DFT results

Task: estimate the optB88-vdW//rev-vdW-DF2 result for (CH₃)₃CNH₂_ads on tungsten (110) (remark: the same calculation in rev-vdW-DF2 missed its lab check).
Answer: binding energy to the surface (negative if bound) -1.46 eV and formation energy E_f with respect to gaseous CH₄, NH₃ and H₂ 1.14 eV

Q: What does DFT-HSE06 give for interstitial oxygen in amorphous indium gallium zinc oxide (In:Ga:Zn = 2:3:1) (at a site where it rests at charge 0 as a peroxide ion, with O bonded to Ga at 1.94 Å, In at 2.12 Å, and O bonded to Ga at 2.00 Å, In at 2.61 Å, Fermi level at the conduction band minimum, against ½O2) (remark: a learned potential made the glass; not checked against measurements, and a related check on crystals missed; one site in one model)?
A: The formation energy in charge state 0 is 1.16 eV.

Task: estimate the ωB97M-V//ωB97X-D3(BJ) result for the gas-phase reaction Al(CH3CH(CH3)O)(CH3)2 + cyclo[OSiH2OSiH2] → Al(OSiH2OSiH2CH3)(CH3CH(CH3)O)(CH3) (second reactant: a molecular model of a siloxane ring of two Si; surface modeled: silica).
Answer: Eckart tunnelling correction κ for the highest-energy TS at 100 °C 1, Eckart tunnelling correction κ for the highest-energy TS at 200 °C 1, Eckart tunnelling correction κ for the highest-energy TS at 300 °C 1 and Eckart tunnelling correction κ for the highest-energy TS at 400 °C 1

Task: estimate the LAK on r²SCAN geometries result for a Ga atom (bonded to 5 O at 1.86 to 2.20 Å) in amorphous In-Ga-Zn oxide (In:Ga:Zn = 4:1:1) (defect-free, quenched sample 1) (remark: such values missed their lab check; a learned potential made the glass).
Answer: ⁷¹Ga QCC (C_Q) 23.2 MHz

Q: What does rev-vdW-DF2//r²SCAN+rVV10 give for the reaction BH3(g) → BH2* + H* (dissociative adsorption; BH2 goes to the Ge atom and H to the Si atom) at the two atoms of one dimer (bare Ge and bare Si) on bare Ge(001)-2×1 surface (2.56 nm² cell) (remark: r2SCAN+rVV10 missed its lab check on barriers; other bonds change too)?
A: The ΔE‡_rev is 0.32 eV.

Q: What does r²SCAN+rVV10 give for Pca2₁ Hf₀.₅Zr₀.₅O₂ with 6.25% C on the cation sites (stress-free, one quasi-random Hf15Zr15C2O64 cell)?
A: The average clamped static dielectric constant is 21.5, the static dielectric constant for E ∥ a (long axis), clamped cell is 19.3, the ε22^S (static) is 21.8 and the static k value along the polar c axis at fixed strain is 23.3.

Task: estimate the optB88-vdW//r²SCAN+rVV10 result for WF6 adsorbed on Cu₂O(100) with 5.6 bridging OH per 100 Å² (model for the native oxide on copper) (1.43 nm² cell) (remark: not checked against measurements).
Answer: molecular ΔE_ads (negative for binding) -0.63 eV

Q: What does HSE06 ΔSCF on r²SCAN geometries give for a C antisite on the Si site (C_Si) in 4H-carborundum (4H polytype, charge 0, on the Si site with 4 C at 1.88 to 1.89 Å, atom: Si with 4 C at 1.88 Å, 5.1 Å from the defect) (remark: such values missed their lab check; the frozen core may make Si's shifts 10 to 20% too large)?
A: The Si 2p core-level shift relative to the same site in the perfect crystal is -0.05 eV and the Si 2p XPS chemical shift vs. the mean of all silicon sites in the defect-free crystal is -0.07 eV.

Task: estimate the HSE06 ΔSCF result for an O atom (bonded to 4 Al at 1.78 to 2.15 Å; 2.4 Å from the defect's centre; 4.9 Å into the amorphous Al2O3 from the interface at the Ga face (0001) of Al0.25Ga0.75N) at an O vacancy (charge 0; 3.9 Å into the amorphous Al2O3 from the interface at the N face (000-1) of Al0.25Ga0.75N) in a stack of Al₂O₃ film on the Al₀.₂₅Ga₀.₇₅N(0001) substrate (remark: atoms' shifts narrowly missed their lab check; one small model of the interface; the glass has partly ordered).
Answer: O 1s core-level shift with respect to the mean binding energy in the interior of a-Al₂O₃ without the defect -0.31 eV

Task: estimate the r²SCAN-D4//ωB97X-D3(BJ) result for the gas-phase dissociative electron attachment e⁻ + Ni(dmap) → Ni + dmap⁻ (dmap: 1-dimethylamino-2-propoxo) (remark: not checked against measurements; the double hybrid and the other functionals disagree; an electronic state is unsure).
Answer: Eth (thermochemical, 0 K) 1.98 eV

Q: What does B2GP-PLYP-D3(BJ)//ωB97X-D3(BJ) give for the gas-phase dissociative ionization e⁻ + IrH → Ir⁺ + H + 2 e⁻ (remark: not checked against measurements; includes a large, rough spin-orbit shift; a ground state's spin is unsure)?
A: The Eth (thermochemical, 0 K) is 11.76 eV.

Task: estimate the ωB97M-V/SMD//B3LYP-D4 result for the reaction of H₂PO₄⁻(aq) with the low-k SiOCH model cluster Si(CH₃)₃-OSiH₃ that cleaves the Si–O bond (3 further explicit waters, etchant at 1 mol/L, direct path with no adduct) (remark: this method missed its lab check).
Answer: ΔG of the reactant complex vs. separated reactants (25 °C) 21.5 kJ/mol, Gibbs energy of the transition state relative to the separated reactants (Si-O forms and Si-O breaks, 25 °C) 115.0 kJ/mol and ΔG of the product complex vs. separated reactants (25 °C) 13.3 kJ/mol

Task: estimate the r²SCAN+rVV10 with HSE06 band edges result for a Mn atom occupying a Cd lattice site (Mn_Cd) in cubic ordered Mg₀.₇₅Cd₀.₂₅Te in P-43m, No. 215 (an ordered alloy) (remark: this method missed its lab check).
Answer: sole stable charge state 0.00 e

Task: estimate the HSE06 ΔSCF on r²SCAN geometries result for a Ga atom (with a share of the trapped electrons; neighbours O at 1.85, 1.88 and 1.98 Å; nearest metal Ga at 2.40 Å; 5.26 Å from the defect) at interstitial H (charge -1; as a hydroxyl; nearest metals Zn at 2.6 Å, In at 2.6 Å, In at 2.7 Å, Ga at 3.0 Å and Ga at 3.1 Å) in amorphous In-Ga-Zn oxide (In:Ga:Zn = 1:3:2) (remark: not checked against measurements; a learned potential made the glass; metals trap two of the electrons, and in HSE06 such forms are almost never as stable as charge +1; without the cell's charged background, about 0.2 eV higher per unit of positive charge).
Answer: Ga 2p chemical shift in binding energy, referenced to the average of all Ga sites in the defect-free film -0.55 eV

Task: estimate the r²SCAN+rVV10 result for the etch step *ReCl + *Cl → ReCl2(g) (the Re is an adatom, and takes Cl from the terrace) on Re(0001) with 3.8 Cl per nm² on its terrace (1.05 nm² cell).
Answer: zero-point correction to the activation barrier -0.02 eV

Q: What does DFT-HSE06 give for interstitial H next to interstitial H in zinc-blende InP in F-43m (in its lowest form at each charge)?
A: The change in defect formation energy at -1.5% volumetric strain under hydrostatic deformation, charge state 0 is 37 meV, the change in defect formation energy at +1.5% volumetric strain under hydrostatic deformation, charge state 0 is -35 meV, the strain-induced change in formation energy of the defect in charge state 0, most favourable orientation, (001) biaxial strain of -2% is 41 meV, the strain-induced change in formation energy of the defect in charge state 0, most favourable orientation, (001) biaxial strain of +2% is -58 meV, the formation enthalpy change of the defect in charge state 0 with uniaxial loading along [110] to -1% strain, preferred orientation is 9 meV and the formation enthalpy change of the defect in charge state 0 with uniaxial loading along [110] to +1% strain, preferred orientation is -16 meV.